{"compound": "Li₂RbOCl", "space_group": "P4/mmm", "method": "DFT-r2SCAN", "m_h* (harmonic average over directions) [m_e]": 1.776, "median optical excitation energy [eV]": 9.295}
{"compound": "Y₂MgGeO₆", "space_group": "R3̄", "method": "G0W0+BSE", "n at 589 nm including e–h interaction": 1.998}
{"compound": "Mg4RhPd", "space_group": "P4/mmm", "method": "PET-OMAD-S (machine-learned potential)", "formation energy [eV/atom]": -0.4}
{"compound": "Sn₃AgEu", "space_group": "I4mm", "method": "DFT-r2SCAN", "formation energy [eV/atom]": -0.3}
{"compound": "WSrCd₂O₆", "space_group": "C2/m", "method": "r2SCAN+D3(BJ)", "static k value": 44}
{"compound": "ZnPt₂Sc₂", "space_group": "C2/m", "method": "HISS", "average DOS within approximately ±0.4 eV of the Fermi level [states/eV per atom]": 0.431}
{"compound": "V₂Ta₂CN₃", "space_group": "Pm", "method": "DFT-PBEsol", "minimum optical phonon frequency ω_min at the Γ point (imaginary modes negative) [cm-1]": 163.0, "λ_ep": 0.306, "conduction-electron mean free path at 300 K [nm]": 5.021}
{"compound": "NiHfSc", "space_group": "P4/nmm", "system": "on the lattice of YHfNi", "method": "LDA (VWN)", "average DOS within approximately ±0.2 eV of the Fermi level [states/eV per atom]": 1.081}
{"compound": "Zn₆S₅Te", "space_group": "Cm", "system": "+1% uniaxial strain along [010]", "method": "PET-OMat-S (machine-learned potential)", "remark": "without LO-TO splitting", "highest optical phonon frequency at Γ [cm-1]": 318}
{"compound": "HfAl2Mn3", "space_group": "P4/mmm", "method": "DFT (LDA)", "remark": "doubtful: it relaxed to a cell whose proportions differ from the given one's by over 8%", "average DOS within approximately ±0.2 eV of the Fermi level [states/eV per atom]": 0.964, "degree of spin polarisation around E_F [%]": -67.20, "highest spin moment of any atom [μB]": 1.691}
{"compound": "FrRb2Ag3As2", "space_group": "R-3m", "system": "on the lattice of FrRb2Ag3Sb2", "method": "DFT-HSE06", "remark": "without LO-TO splitting", "highest optical phonon frequency at Γ [cm-1]": 209}
{"compound": "Cd4BeS5", "space_group": "I-4m2", "method": "DFT-r2SCAN", "electron effective mass [m_e]": 0.20}
{"compound": "Au₂Hf", "space_group": "P6/mmm", "system": "on the lattice of HfCu2", "method": "DFT (LDA)", "calculated bandgap energy [eV]": 0.0}
{"compound": "BiNbO₅", "space_group": "P4/n", "method": "DFT-HSE06", "calculated lowest direct bandgap [eV]": 2.181}
{"compound": "ordered Ga₀.₄Al₀.₆P₀.₂Sb₀.₈", "space_group": "R3m", "method": "DFT-r2SCAN", "minimum optical phonon frequency ω_min at the Γ point (imaginary modes negative) [cm-1]": 39.20}
{"compound": "ordered Mo₀.₂₅W₀.₇₅Te₂", "space_group": "P6̄m2", "method": "DFT (LDA)", "remark": "without LO-TO splitting", "highest optical phonon frequency at Γ [cm-1]": 283}
{"compound": "K2SnBrI3", "space_group": "Immm", "method": "DFT-r2SCAN", "remark": "without LO-TO splitting", "highest optical phonon frequency at Γ [cm-1]": 106}
{"compound": "Cu₂V", "space_group": "Cmcm", "system": "on the lattice of VAu2", "method": "WC", "total magnetic moment per atom [Bohr magnetons per atom]": 0.0}
{"compound": "CdAgCuSiS₂Te₂", "space_group": "C2", "method": "N12", "formation energy [eV/atom]": -0.2}
{"compound": "Ni₂PdHfGe₂", "space_group": "P4mm", "system": "+3% biaxial strain in the (001) plane", "method": "DFT-PBEsol", "phonon contribution to the basal-plane electrical resistivity at 300 K [uOhm cm]": 54.43, "ρ_ph(300 K) along c [uOhm cm]": 86.06, "λ_ep": 0.896, "conduction-electron mean free path at 300 K [nm]": 2.003}
{"compound": "Al₂GaB₂N₅", "space_group": "Cm", "method": "DFT (LDA)", "remark": "doubtful", "m_h* (harmonic average over directions) [m_e]": 0.838}
{"compound": "InZn₂Pt", "space_group": "I4̄m2", "method": "DFT-PBEsol", "bulk modulus B_0 [GPa]": 132}
{"compound": "CaAu3B", "space_group": "P-6m2", "method": "DFT-r2SCAN", "average DOS within approximately ±0.2 eV of the Fermi level [states/eV per atom]": 0.354, "direction-averaged Drude plasma frequency [eV]": 6.115, "free-carrier plasma energy in the ab plane [eV]": 5.106, "ω_p ∥ c [eV]": 7.749, "direction-averaged ρλ [10⁻¹⁶ Ω m²]": 12.03, "ρλ perpendicular to the c-axis [10⁻¹⁶ Ω m²]": 15.87}
{"compound": "Mn2BiS", "space_group": "R-3m", "method": "DFT-PBEsol", "formation energy [eV/atom]": -0.1}
{"compound": "SnHf₂", "space_group": "Cmmm", "method": "SG4", "formation energy [eV/atom]": -0.4}
{"compound": "GaAl2BAs4", "space_group": "R3m", "method": "DFT-PBEsol", "Θ_D (elastic) [K]": 388.8}
{"compound": "GaMnO₃", "space_group": "P6₃/mmc", "method": "optB86b-vdW", "cell volume per atom [Å³ per atom]": 11}
{"compound": "Al₃P₂As", "space_group": "I4̄m2", "method": "DFT-PBEsol", "remark": "without LO-TO splitting", "highest optical phonon frequency at Γ [cm-1]": 436}
{"compound": "MgHg4S5", "space_group": "R3m", "method": "DFT-PBEsol", "cell volume per atom [Å³ per atom]": 25}
{"compound": "Mo₂VS₅Se", "space_group": "P3m1", "system": "on the lattice of WMo2S5Se", "method": "r2SCAN+D3(BJ)", "average DOS within approximately ±0.2 eV of the Fermi level [states/eV per atom]": 0.123, "degree of spin polarisation around E_F [%]": -62.74, "highest spin moment of any atom [μB]": 0.956}
{"compound": "Cu₂PtHf", "space_group": "P4/mmm", "method": "SevenNet-l3i5 (machine-learned potential)", "cell volume per atom [Å³ per atom]": 15}
{"compound": "Cu₃AsSe₃S", "space_group": "R3m", "system": "at 1 GPa", "method": "DFT-PBEsol", "calculated bandgap energy [eV]": 0.0}